Simulation summary

hybrid DFT (HSE06) gives a Sc2ZrN2(11-20) slab (R-3m) (9.6 Å film) an electron work function of 3.00 eV.
HSE03 gives a FeIr2Rh(100) slab (I4/mmm) (5.7 Å film) an electron work function of 4.94 eV.